Simulation summary

[r2SCAN] O6ScSr2V in No. 225 (remark: has imaginary modes): most imaginary phonon frequency = -98 cm-1, highest phonon frequency = 833 cm-1
[HSE06 with spin–orbit coupling] Ca2HfO6Sn in No. 14, hole transport: Seebeck coefficient at 300 K (doping 1e+18 per cm³) = 779 μV/K, Seebeck coefficient at 300 K (doping 1e+19 per cm³) = 581 μV/K, Seebeck coefficient at 300 K (doping 1e+20 per cm³) = 384 μV/K, Seebeck coefficient at 300 K (doping 1e+21 per cm³) = 198 μV/K
[r2SCAN with spin–orbit coupling] Mo2O8Zr in No. 31, hole transport: Seebeck coefficient at 900 K (doping 1e+18 per cm³) = 818 μV/K, Seebeck coefficient at 900 K (doping 1e+19 per cm³) = 619 μV/K, Seebeck coefficient at 900 K (doping 1e+20 per cm³) = 421 μV/K, Seebeck coefficient at 900 K (doping 1e+21 per cm³) = 224 μV/K
[r2SCAN] CuF6Ta in No. 148: mean on site force constant (Cu) = 57 N/m, mean on site force constant (Ta) = 673 N/m, mean on site force constant (F) = 140 N/m
[r2SCAN+U] CrCu2GaO4 in No. 164 (remark: without LO-TO splitting): highest zone-center phonon = 758 cm⁻¹
[r2SCAN+U] GeMnO12S3 in No. 161 (remark: without LO-TO splitting): highest zone-center phonon = 1354 cm⁻¹
[r2SCAN+rVV10] Br3NbO in No. 113, calculated at 600 K: lattice thermal conductivity (c) = 3.2 W/(m K)
[HSE06] AgSSbSe in No. 160: electronic permittivity = 9.16, refractive index = 3.03, birefringence = 0.609, reflectance below the gap = 0.253, electronic polarisability = 18.5 Å³ per formula unit
[r2SCAN with spin–orbit coupling] BN in No. 194, conduction electrons: highest power factor over relaxation time (300 K) = 18 ×10¹⁰ W/(m K² s), highest power factor over relaxation time (600 K) = 50 ×10¹⁰ W/(m K² s), highest power factor over relaxation time (900 K) = 91 ×10¹⁰ W/(m K² s)
[r2SCAN] Ba3O7Ti2 in No. 139: formation energy = -3.3 eV per atom
[r2SCAN] Ba2Ge2O8Ti in No. 100: strongest Raman line = 225 cm-1, strongest Raman line percent of area = 20, strongest Raman line efficiency = 83 ×10⁻⁹ per cm per sr, total Raman efficiency = 420 ×10⁻⁹ per cm per sr, mean electronic permittivity = 3.28
[r2SCAN with spin–orbit coupling] Al4As4CdSe in No. 160, hole transport: Seebeck coefficient at 900 K (doping 1e+18 per cm³) = 664 μV/K, Seebeck coefficient at 900 K (doping 1e+19 per cm³) = 468 μV/K, Seebeck coefficient at 900 K (doping 1e+20 per cm³) = 281 μV/K, Seebeck coefficient at 900 K (doping 1e+21 per cm³) = 136 μV/K
[r2SCAN] AuClO in No. 148, calculated at 600 K: lattice thermal conductivity (a) = 1.8 W/(m K), lattice thermal conductivity (b) = 1.8 W/(m K), lattice thermal conductivity (c) = 1.6 W/(m K)
[r2SCAN] As3GeLa8Se4 in No. 166: phonon energy below which half of the resistivity at 77 K lies = 14 meV
[HSE06 with spin–orbit coupling] O4SSn in No. 62, hole transport: Seebeck coefficient at 600 K (doping 1e+18 per cm³) = 721 μV/K, Seebeck coefficient at 600 K (doping 1e+19 per cm³) = 523 μV/K, Seebeck coefficient at 600 K (doping 1e+20 per cm³) = 326 μV/K, Seebeck coefficient at 600 K (doping 1e+21 per cm³) = 142 μV/K
[r2SCAN] BaMg3TiN4 in Cm (remark: signs depend on the cell's orientation): second-harmonic coefficient (d13) = 16.2 pm/V, second-harmonic coefficient (d32) = 15.5 pm/V, second-harmonic coefficient (d33) = 7.14 pm/V, second-harmonic coefficient (d31) = -6.45 pm/V, second-harmonic coefficient (d11) = -5.27 pm/V, second-harmonic coefficient (d12) = -2.48 pm/V